{"formula": "amorphous Ga-Zn oxide (Ga:Zn = 1:5)", "case": "Zn atom (bonded to 4 O; 3.10 Å from the defect) at an O vacancy with one H 2.8 Å away (charge -1; as H on metal; the missing O was bonded to 1 Ga and 2 Zn; the metals nearest to the vacant site are Zn at 1.5 Å, Ga at 1.6 Å, Zn at 1.9 Å, Zn at 3.2 Å and Zn at 3.5 Å)", "xc": "HSE06 on r2SCAN geometries", "remark": "such values missed their lab check; a learned potential made the glass; metals trap two of the electrons, and in HSE06 such forms are almost never as stable as charge +1", "electric quadrupole interaction constant C_Q(⁶⁷Zn) [MHz]": -18.1}
{"formula": "amorphous InGaZnO_x (In/Ga/Zn molar ratio 3/2/1)", "case": "Zn atom (bonded to 4 O; 3.98 Å from the defect) at an O vacancy holding two H (charge 0; as two H on metals; the missing O was bonded to 1 In and 2 Ga; nearest metals Ga at 2.1 Å, In at 2.1 Å, Ga at 2.4 Å, Ga at 3.2 Å and In at 3.7 Å)", "xc": "HSE06 on r2SCAN geometries", "remark": "such values missed their lab check; a learned potential made the glass", "electric quadrupole interaction constant C_Q(⁶⁷Zn) [MHz]": 27.6}
{"formula": "amorphous indium zinc oxide with an atomic In:Zn ratio of 1:1", "case": "Zn atom (bonded to 4 O; 3.29 Å from the defect) (the higher in coupling of 2 such) at an O vacancy with one H 2.0 Å away (charge -1; as H on metal; the missing O was bonded to 1 In and 3 Zn; the metals nearest to the vacant site are In at 1.6 Å, Zn at 1.9 Å, Zn at 2.1 Å, Zn at 2.6 Å and Zn at 3.3 Å)", "xc": "LAK on r2SCAN geometries", "remark": "such values missed their lab check; a learned potential made the glass; it may ionize in a larger cell; metals trap two of the electrons, and in HSE06 such forms are almost never as stable as charge +1", "electric quadrupole interaction constant C_Q(⁶⁷Zn) [MHz]": 34.7}
{"formula": "amorphous In-Zn oxide (In:Zn = 1:2)", "case": "Zn atom (bonded to 3 O; to 4 O without the defect; 2.21 Å from the defect) at an O vacancy holding two H (charge +2; as one H on metal and a hydroxyl; the missing O was bonded to 1 In and 3 Zn; nearest metals Zn at 1.9 Å, Zn at 2.0 Å, In at 2.2 Å, Zn at 2.2 Å and Zn at 2.8 Å)", "xc": "DFT (r2SCAN)", "remark": "such values missed their lab check; a learned potential made the glass", "electric quadrupole interaction constant C_Q(⁶⁷Zn) [MHz]": 56.1, "EFG asymmetry parameter η": 0.34}
{"formula": "amorphous In-Ga-Zn oxide (In:Ga:Zn = 2:1:3)", "case": "Zn atom (bonded to 3 O; 3.63 Å from the defect) at interstitial H (charge +1; as a hydroxyl; nearest metals Ga at 2.4 Å, In at 2.5 Å, Zn at 2.6 Å, Zn at 2.7 Å and In at 3.2 Å)", "xc": "DFT (r2SCAN)", "remark": "such values missed their lab check; a learned potential made the glass; includes a lasting rearrangement of the glass", "electric quadrupole interaction constant C_Q(⁶⁷Zn) [MHz]": 51.1, "EFG asymmetry parameter η": 0.73}
{"formula": "amorphous InGaZnO_x (In/Ga/Zn molar ratio 5/1/6)", "case": "Zn atom (bonded to 5 O; to 6 O without the defect; 2.72 Å from the defect) at an O vacancy with one H 2.6 Å away (charge -1; as H on metal; the missing O was bonded to 2 In and 2 Zn; the metals nearest to the vacant site are In at 1.6 Å, In at 1.9 Å, Zn at 2.6 Å, Zn at 2.7 Å and Zn at 2.9 Å)", "xc": "DFT (r2SCAN)", "remark": "such values missed their lab check; a learned potential made the glass; it may ionize in a larger cell; metals trap two of the electrons, and in HSE06 such forms are almost never as stable as charge +1", "electric quadrupole interaction constant C_Q(⁶⁷Zn) [MHz]": -23.5, "EFG asymmetry parameter η": 0.75}
{"formula": "amorphous InGaZnO_x (In/Ga/Zn molar ratio 3/1/2)", "case": "Zn atom (bonded to 4 O; 3.83 Å from the defect) at interstitial H (charge +1; as a hydroxyl; nearest metals In at 2.5 Å, Ga at 2.5 Å, In at 2.6 Å, In at 2.7 Å and Zn at 2.8 Å)", "xc": "LAK on r2SCAN geometries", "remark": "such values missed their lab check; a learned potential made the glass; the sign means little, as η is near 1", "electric quadrupole interaction constant C_Q(⁶⁷Zn) [MHz]": -18.7}
{"formula": "amorphous indium zinc oxide with an atomic In:Zn ratio of 1:5", "case": "Zn atom (bonded to 4 O; to 5 O without the defect; 3.67 Å from the defect) at interstitial H (charge -1; as H on metal; nearest metals Zn at 1.6 Å, Zn at 1.6 Å, Zn at 2.6 Å, Zn at 2.7 Å and Zn at 2.9 Å)", "xc": "DFT (r2SCAN)", "remark": "such values missed their lab check; a learned potential made the glass; the structure isn't a minimum in HSE06; usually not the lowest form at this charge; includes a lasting rearrangement of the glass", "electric quadrupole interaction constant C_Q(⁶⁷Zn) [MHz]": -7.2, "EFG asymmetry parameter η": 0.45}
{"formula": "amorphous In-Ga-Zn oxide (In:Ga:Zn = 3:1:1)", "case": "Zn atom (bonded to 3 O at 1.89 to 1.96 Å), defect-free, quenched sample 8", "xc": "HSE06 on r2SCAN geometries", "remark": "such values missed their lab check; a learned potential made the glass", "electric quadrupole interaction constant C_Q(⁶⁷Zn) [MHz]": 49.1}
{"formula": "amorphous InGaZnO_x (In/Ga/Zn molar ratio 1/1/2)", "case": "Zn atom (bonded to 4 O; 3.67 Å from the defect) at an O vacancy (charge +2; the missing O was bonded to 1 Ga and 3 Zn; nearest metals Zn at 1.7 Å, Zn at 2.4 Å, Ga at 2.4 Å, Zn at 3.0 Å and Ga at 3.3 Å)", "xc": "LAK on r2SCAN geometries", "remark": "such values missed their lab check; a learned potential made the glass; includes a lasting rearrangement of the glass", "electric quadrupole interaction constant C_Q(⁶⁷Zn) [MHz]": -19.5}
{"formula": "amorphous InGaZnO_x (In/Ga/Zn molar ratio 2/1/1)", "case": "Zn atom (bonded to 3 O; to 4 O without the defect; 2.45 Å from the defect) at an O vacancy with one H 2.6 Å away (charge -1; as H on metal; the missing O was bonded to 2 In and 2 Zn; the metals nearest to the vacant site are Zn at 1.6 Å, In at 1.9 Å, In at 2.1 Å, Zn at 2.5 Å and Zn at 3.5 Å)", "xc": "HSE06 on r2SCAN geometries", "remark": "such values missed their lab check; a learned potential made the glass; metals trap two of the electrons, and in HSE06 such forms are almost never as stable as charge +1", "electric quadrupole interaction constant C_Q(⁶⁷Zn) [MHz]": 55.0}
{"formula": "amorphous Ga-Zn oxide (Ga:Zn = 1:1)", "case": "Zn atom (bonded to 4 O; 2.36 Å from the defect) at interstitial H (charge -1; as a hydroxyl; nearest metals Zn at 2.2 Å, Zn at 2.4 Å, Ga at 2.5 Å, Ga at 3.0 Å and Ga at 3.0 Å)", "xc": "DFT (r2SCAN)", "remark": "such values missed their lab check; a learned potential made the glass; metals trap two of the electrons; includes a lasting rearrangement of the glass", "electric quadrupole interaction constant C_Q(⁶⁷Zn) [MHz]": 13.7, "EFG asymmetry parameter η": 0.46}
{"formula": "amorphous Ga-Zn oxide (Ga:Zn = 1:2)", "case": "Zn atom (bonded to 4 O at 1.93 to 1.99 Å), defect-free, quenched sample 3", "xc": "DFT (r2SCAN)", "remark": "such values missed their lab check; a learned potential made the glass", "electric quadrupole interaction constant C_Q(⁶⁷Zn) [MHz]": -16.3, "EFG asymmetry parameter η": 0.82}
{"formula": "amorphous InGaZnO_x (In/Ga/Zn molar ratio 10/1/1)", "case": "Zn atom (bonded to 4 O; 3.53 Å from the defect) at an O vacancy holding one H (charge +1; as H on metal; the missing O was bonded to 3 In and 1 Zn; nearest metals In at 2.2 Å, In at 2.3 Å, Zn at 2.7 Å, In at 2.7 Å and Zn at 3.6 Å)", "xc": "HSE06 on r2SCAN geometries", "remark": "such values missed their lab check; a learned potential made the glass", "electric quadrupole interaction constant C_Q(⁶⁷Zn) [MHz]": 20.7}
{"formula": "amorphous InGaZnO_x (In/Ga/Zn molar ratio 2/1/2)", "case": "Zn atom (with a share of the trapped electrons; neighbours O at 1.89, 2.04 and 2.07 Å; nearest metal In at 2.56 Å; 2.62 Å from the defect) at interstitial H (charge -1; as a hydroxyl; nearest metals Zn at 2.6 Å, Zn at 2.7 Å, In at 2.7 Å, Ga at 3.0 Å and Zn at 3.2 Å)", "xc": "DFT (r2SCAN)", "remark": "such values missed their lab check; a learned potential made the glass; it may ionize in a larger cell; metals trap two of the electrons, and in HSE06 such forms are almost never as stable as charge +1; includes a lasting rearrangement of the glass", "electric quadrupole interaction constant C_Q(⁶⁷Zn) [MHz]": 26.9, "EFG asymmetry parameter η": 0.55}
{"formula": "amorphous In-Zn oxide (In:Zn = 2:1)", "case": "Zn atom (bonded to 4 O; 3.10 Å from the defect) at two interstitial H from a split H2 (charge 0; as one H on metal and a hydroxyl; the metals nearest to either H are Zn at 1.7 Å, In at 2.1 Å, In at 2.6 Å, In at 2.8 Å and In at 2.9 Å)", "xc": "DFT (r2SCAN)", "remark": "such values missed their lab check; a learned potential made the glass; the sign means little, as η is near 1", "electric quadrupole interaction constant C_Q(⁶⁷Zn) [MHz]": -16.7, "EFG asymmetry parameter η": 0.93}
{"formula": "amorphous indium zinc oxide with an atomic In:Zn ratio of 1:3", "case": "Zn atom (bonded to 4 O; 2.50 Å from the defect) at an O vacancy (charge +2; the missing O was bonded to 2 In and 2 Zn; nearest metals Zn at 2.1 Å, Zn at 2.5 Å, In at 2.5 Å, Zn at 2.9 Å and In at 2.9 Å)", "xc": "DFT (r2SCAN)", "remark": "such values missed their lab check; a learned potential made the glass; includes a lasting rearrangement of the glass", "electric quadrupole interaction constant C_Q(⁶⁷Zn) [MHz]": 37.9, "EFG asymmetry parameter η": 0.43}
{"formula": "amorphous InGaZnO_x (In/Ga/Zn molar ratio 1/3/6)", "case": "Zn atom (bonded to 4 O; 2.59 Å from the defect) at interstitial H (charge +1; as a hydroxyl; nearest metals Zn at 2.5 Å, Zn at 2.5 Å, Zn at 2.6 Å, Ga at 3.1 Å and In at 3.6 Å)", "xc": "DFT (r2SCAN)", "remark": "such values missed their lab check; a learned potential made the glass; includes a lasting rearrangement of the glass", "electric quadrupole interaction constant C_Q(⁶⁷Zn) [MHz]": 15.1, "EFG asymmetry parameter η": 0.47}
{"formula": "amorphous InGaZnO_x (In/Ga/Zn molar ratio 2/3/1)", "case": "Zn atom (bonded to 5 O; 3.92 Å from the defect) at an O vacancy with one H 6.0 Å away (charge -1; as H on metal; the missing O was bonded to 1 In and 2 Ga; the metals nearest to the vacant site are In at 2.0 Å, Zn at 2.3 Å, Ga at 2.5 Å, Ga at 3.0 Å and In at 3.1 Å)", "xc": "DFT (r2SCAN)", "remark": "such values missed their lab check; a learned potential made the glass; it may ionize in a larger cell; metals trap two of the electrons, and in HSE06 such forms are almost never as stable as charge +1; the sign means little, as η is near 1", "electric quadrupole interaction constant C_Q(⁶⁷Zn) [MHz]": -24.6, "EFG asymmetry parameter η": 0.90}
{"formula": "amorphous In-Ga-Zn oxide (In:Ga:Zn = 1:1:4)", "case": "Zn atom (bonded to 4 O; to 5 O without the defect; 2.41 Å from the defect) at interstitial H (charge +1; as a hydroxyl; nearest metals Zn at 2.4 Å, Zn at 2.5 Å, Zn at 2.5 Å, Zn at 2.7 Å and In at 3.2 Å)", "xc": "LAK on r2SCAN geometries", "remark": "such values missed their lab check; a learned potential made the glass", "electric quadrupole interaction constant C_Q(⁶⁷Zn) [MHz]": -21.2}
{"formula": "amorphous InGaZnO_x (In/Ga/Zn molar ratio 1/2/1)", "case": "Zn atom (bonded to 4 O at 2.00 to 2.05 Å), no defects, quench #7", "xc": "DFT (r2SCAN)", "remark": "such values missed their lab check; a learned potential made the glass", "electric quadrupole interaction constant C_Q(⁶⁷Zn) [MHz]": 10.1, "EFG asymmetry parameter η": 0.29}
{"formula": "amorphous indium zinc oxide with an atomic In:Zn ratio of 5:1", "case": "Zn atom (bonded to 5 O; 3.38 Å from the defect) at an O vacancy holding one H (charge +1; as H on metal; the missing O was bonded to 4 In; nearest metals In at 2.0 Å, In at 2.3 Å, In at 2.5 Å, In at 2.9 Å and Zn at 3.4 Å)", "xc": "DFT (r2SCAN)", "remark": "such values missed their lab check; a learned potential made the glass", "electric quadrupole interaction constant C_Q(⁶⁷Zn) [MHz]": 25.4, "EFG asymmetry parameter η": 0.80}
{"formula": "amorphous In-Ga-Zn oxide (In:Ga:Zn = 1:3:2)", "case": "Zn atom (bonded to 3 O; to 4 O without the defect; 1.77 Å from the defect) at an O vacancy (charge 0; the missing O was bonded to 1 In and 2 Zn; nearest metals Zn at 1.8 Å, In at 1.8 Å, Zn at 1.8 Å, In at 3.4 Å and In at 3.4 Å)", "xc": "HSE06 on r2SCAN geometries", "remark": "such values missed their lab check; a learned potential made the glass", "electric quadrupole interaction constant C_Q(⁶⁷Zn) [MHz]": -15.7}
{"formula": "low-density non-crystalline InGaZnO4 (mass density 4.75 g/cm³)", "case": "Zn atom (bonded to 4 O; 2.56 Å from the defect) at an O vacancy with one H 4.1 Å away (charge +1; as H on metal; the missing O was bonded to 2 Ga and 1 Zn; the metals nearest to the vacant site are Zn at 2.0 Å, Ga at 2.5 Å, Ga at 3.3 Å, In at 3.6 Å and In at 3.7 Å)", "xc": "LAK on r2SCAN geometries", "remark": "such values missed their lab check; a learned potential made the glass; includes a lasting rearrangement of the glass", "electric quadrupole interaction constant C_Q(⁶⁷Zn) [MHz]": 29.8}